When Ga on Hf's site next to W on Hf's site in HfZrO4 (Pc) (polar orthorhombic phase, Hf and Zr in alternate (001) planes, charge -2, spin 3/2, about C1 symmetry, nucleus: Hf with 7 O at 2.04 to 2.26 Å, 3.43 Å from the atom with the most spin) is calculated with PBEsol on HSE06 geometries (remark: hardly checked against measurements for such a metal; the isotropic part lacks core polarization), the isotropic component of the ¹⁷⁷Hf hyperfine tensor is 5.53 MHz and the axial part (A∥ − A_iso)/2 of the ¹⁷⁷Hf hyperfine tensor is 0.20 MHz.
When the F-Ti pair (F_i–Ti_Hf) in monoclinic hafnium dioxide (No. 14) (charge -2, spin 1/2, about C1 symmetry, nucleus: Hf with 7 O at 2.02 to 2.27 Å, 3.34 Å from the atom with the most spin) is calculated with DD-PBE0 on HSE06 geometries (remark: hardly checked against measurements for such a metal; the isotropic part lacks core polarization), the isotropic component of the ¹⁷⁷Hf hyperfine tensor is 4.24 MHz and the axial part (A∥ − A_iso)/2 of the ¹⁷⁷Hf hyperfine tensor is -0.15 MHz.
We ran HSE06 on F on O's site next to Hf on Al's site in alpha-Al2O3 (R-3c) (charge +1, spin 1/2, about C1 symmetry, nucleus: Hf with 5 O at 1.99 to 2.12 Å and 1 F at 2.10 Å, part of the defect and with the most spin) (remark: hardly checked against measurements for such a metal; the orbital term is left out, and may be large; the isotropic part lacks core polarization) and found that its isotropic component of the ¹⁷⁷Hf hyperfine tensor is 10.5 MHz and its axial part (A∥ − A_iso)/2 of the ¹⁷⁷Hf hyperfine tensor is -15.4 MHz.
When Hf on Al's site next to Y on Al's site in wurtzite AlN (P63mc) (charge 0, spin 1/2, about C1 symmetry, nucleus: Hf with 4 N at 2.02 to 2.10 Å, part of the defect and with the most spin) is calculated with PBEsol on HSE06 geometries (remark: hardly checked against measurements for such a metal; the orbital term is left out, and may be large; the isotropic part lacks core polarization), the isotropic component of the ¹⁷⁷Hf hyperfine tensor is 100 MHz and the axial part (A∥ − A_iso)/2 of the ¹⁷⁷Hf hyperfine tensor is 22.8 MHz.
We ran HSE06 on the Al-Al pair (AlSi–AlSi) in hafnon (hafnium orthosilicate) (charge -1, spin 1/2, about Cs symmetry, nucleus: Hf with 8 O at 2.09 to 2.33 Å, 2.33 Å from the atom with the most spin) (remark: this charge is never the stable one; the isotropic part lacks core polarization) and found that its isotropic component of the ¹⁷⁷Hf hyperfine tensor is -10.6 MHz and its axial part (A∥ − A_iso)/2 of the ¹⁷⁷Hf hyperfine tensor is -0.51 MHz.
We ran PBEsol on HSE06 geometries on Hf on La's site next to a vacancy of O in hexagonal La2O3 (P-3m1) (charge 0, spin 1/2, on the O site with 4 La at a mean 2.39 Å, about Cs symmetry, nucleus: Hf with 4 O at 2.04 to 2.19 Å, part of the defect, 3.49 Å from the atom with the most spin) (remark: hardly checked against measurements for such a metal; this charge is never the stable one; the isotropic part lacks core polarization) and found that its isotropic component of the ¹⁷⁷Hf hyperfine tensor is -49.1 MHz and its axial part (A∥ − A_iso)/2 of the ¹⁷⁷Hf hyperfine tensor is 2.67 MHz.